DFT-HSE06 gives rhombohedral Cu₃AsS₃ in #161 a computed energy band gap of 1.91 eV. Measurements on Cu3AsS3 (phase not stated) find a band gap of 1.0 eV.
HSE06+D3 gives monoclinic MgAl₃NOF₁₂ in #8 a formation enthalpy of -3.17 eV atom⁻¹.
DFT-r2SCAN predicts that hexagonal Li₁₀Pd₂Au₃ intermetallic in #191 has a formation enthalpy of -0.42 eV atom⁻¹.
r2SCAN+rVV10 predicts that monoclinic Cs₂Rb₃SnP₃ (cesium rubidium tin phosphide) in #14 has a formation enthalpy of -0.49 eV atom⁻¹.
r2SCAN+rVV10 predicts that monoclinic Ga₈Sn₃Te₁₇ (gallium tin telluride) in #6 has a modulus of rigidity (G) of 13 GPa and a Young's modulus (Y) of 32 GPa.
DFT-HSE06 gives rhombohedral K₈Bi₃Ta₅O₂₄ (potassium bismuth tantalum oxide) in #146 a formation enthalpy of -2.09 eV atom⁻¹.
DFT-r2SCAN gives orthorhombic BaRu₂Si₂ (barium ruthenium silicide) in #70 a formation enthalpy of -0.72 eV atom⁻¹.
r2SCAN+rVV10 gives 1T-HfSe₂ a formation enthalpy of -1.54 eV atom⁻¹.
DFT-r2SCAN gives the (1 0 1) facet of tetragonal Al₂GeTe in #122 (remark: may be polar) a surface energy per unit area of 0.78 J m-2.
DFT-r2SCAN gives orthorhombic Cs₅GeBi₂As in #62 (temperature: 300) a highest principal lattice thermal conductivity (LTC) at 300 K from an r2SCAN phonon BTE calculation of 0.31 W/(m·K), an average LTC at 300 K excluding isotope scattering, from r2SCAN Boltzmann transport calculations of 0.24 W/(m·K), a 4ph scattering rate Γ_4ph normalised by the total rate for heat-carrying modes at 300 K (BTE with r2SCAN force constants) of 13.0 %, a MFP below which phonons contribute 50% of κ_lat at 300 K (r²SCAN, BTE) of 8.0 nm, a lattice thermal conductivity along the a axis at 300 K from the Boltzmann transport equation with r2SCAN of 0.20 W/(m·K) and a phonon thermal conductivity along b at 300 K from r²SCAN Boltzmann transport calculations of 0.31 W/(m·K).
DFT-r2SCAN gives trigonal Bi₂O₂Te in #164 a compression modulus of 86 GPa.
DFT-HSE06 gives orthorhombic LaZnAlP₂O in #31 a net spin moment of 0.00 μ_B/atom.
DFT-r2SCAN predicts that cubic BaMgZn₁₂ intermetallic in #226 has a D_calc of 6.75 g cm⁻³, an energy relative to competing phases of 28 meV/atom, an energy of cohesion of 1.71 eV atom⁻¹ and an electronic DOS g(E_F) of 0.17 per eV per atom.
DFT-r2SCAN gives Mg6NbO8 in P2/c a computed energy band gap of 0.78 eV.
DFT-r2SCAN predicts that PbFCl-type TbOCl (remark: 4f moments left out) has a net spin moment of 0.00 μ_B/atom.
perturbation theory (r2SCAN) gives tetragonal scheelite BiVO₄ in #88 (temperature: 900, bands: hse06, carriers: electrons, doping: 19) an electronic relative permittivity ε_el provided to AMSET of 6.5.
DFT-r2SCAN gives Ti4Rh3 in R-3 a formation enthalpy of -0.71 eV atom⁻¹.
r2SCAN+rVV10 predicts that the (011̄5) facet of rhombohedral BP in #160 (remark: may be polar) has a surface energy per unit area of 2.58 J m-2.
DFT-r2SCAN gives the (011̄2) facet of perovskite LaWN₃ (remark: may be polar) a surface energy per unit area of 1.70 J m-2.
r2SCAN+rVV10 predicts that RbCuSe4 in P212121 (temperature: 300) has a highest principal lattice thermal conductivity (LTC) at 300 K from an r2SCAN phonon BTE calculation of 1.27 W/(m·K), an average LTC at 300 K excluding isotope scattering, from r2SCAN Boltzmann transport calculations of 0.73 W/(m·K), a 4ph scattering rate Γ_4ph normalised by the total rate for heat-carrying modes at 300 K (BTE with r2SCAN force constants) of 8.6 %, a MFP below which phonons contribute 50% of κ_lat at 300 K (r²SCAN, BTE) of 11.7 nm, a lattice thermal conductivity along the a axis at 300 K from the Boltzmann transport equation with r2SCAN of 1.27 W/(m·K) and a phonon thermal conductivity along b at 300 K from r²SCAN Boltzmann transport calculations of 0.46 W/(m·K).
r2SCAN+rVV10 gives the (0 1 1) facet of monoclinic Rb₃Ge₂Br₇ in #14 a surface energy per unit area of 0.22 J m-2.
DFT-r2SCAN predicts that NiCu5Be7 in R3m has a formation enthalpy of -0.12 eV atom⁻¹.
DFT-r2SCAN gives the (112̄0) facet of hexagonal KSr₃Ta₄O₁₂ (potassium strontium tantalum oxide) in #187 a vacuum work function of 2.60 eV.
DFT-HSE06 predicts that BaTeF6 in P21/c has a computed energy band gap of 6.57 eV.
DFT-r2SCAN gives trigonal Na₄Ca₂N (sodium calcium nitride) in #164 an electrical resistivity of a square nanowire 8 nm wide at 300 K (r2SCAN) of 14.5 micro-ohm cm.
DFT-r2SCAN gives monoclinic SrCaVMoO₆ in #15 a formation enthalpy of -2.84 eV atom⁻¹.
r2SCAN+rVV10 gives tetragonal Ba₅Zr₂Ti₂WN₁₀ in #75 an atomic volume of 16.8 A^3/atom.
DFT-r2SCAN predicts that YPtAsO6 in P312 has an atomic volume of 11.8 A^3/atom.
r2SCAN+rVV10 predicts that MgIn2S4 in R-3m has a D_calc of 4.27 g cm⁻³, an energy relative to competing phases of 60 meV/atom and an energy of cohesion of 3.77 eV atom⁻¹. Experiment gives MgIn2S4 (spinel, Fd-3m) a density of 4.132 g/cm³ (X-ray density).
DD-RSH-CAM with spin-orbit coupling gives triclinic SrCaTa₃NbSi₈O₂₈ in #1 a computed energy band gap of 7.37 eV.
AMSET without the carriers' screening of phonons (r2SCAN's bands fitted to HSE06's, with spin-orbit coupling) predicts that tetragonal In₄Al₄SnSiTe₈ in #81 (temperature: 600, bands: hse06, carriers: electrons, doping: 19) has a thermoelectric power from AMSET for 10¹⁹ electrons/cm³ at 600 K of -207 μV K⁻¹, a peak n-type thermoelectric power factor S²σ at 600 K from AMSET of 5.0 μW/(cm K²), an AMSET-calculated best-axis power factor (PF) at 600 K, maximized over electron concentration of 7.2 μW/(cm K²), an n-type power factor anisotropy at 600 K (AMSET, best-axis peak over worst-axis value at the same doping) of 2.6 and a ZT at optimal n-type doping (T = 600 K, assumed κ_L) of 0.25.
DFT-HSE06 predicts that monoclinic CrF₂ (chromium fluoride) in #14 has a maximum local moment m_max of 3.13 Bohr magnetons, a magnetic polarization J of 0.00 T and a ferromagnetic stabilization energy relative to the lowest competing magnetic order of -4 meV per magnetic atom. In experiments on CrF2 (P21/c), the ordered moment is 3.96 μB (for Cr, 4.2 K).